First-principles data

With HISS, we obtain for O-vacancy defect in a-InGaZnO4 cooled at 3 K ps⁻¹ (E_F at CBM, ½O2 as reference state, 168-atom structure no. 4) (remark: a learned potential made the glass; not checked against measurements) a formation energy of the most favorable site in the +2 charge state of 2.87 eV and a formation energy of the most favorable site in the 0 charge state of 3.17 eV.